{"formula": "wurtzite ZnO:Be with 4 Be on the Zn sublattice, 16 formula units per cell", "case": "one special quasirandom structure, stress-free, space group P1", "xc": "r2SCAN+rVV10", "remark": "not checked against measurements; the wurtzite cell's phonons weren't tested", "lattice constant along the shortest axis [Å]": 3.078, "middle value of the three lattice constants [Å]": 3.099, "largest of the lattice constants a, b and c [Å]": 5.001, "V/f.u. [Å3]": 20.61, "maximum ionic displacement relative to the ideal sites [Å]": 1.32}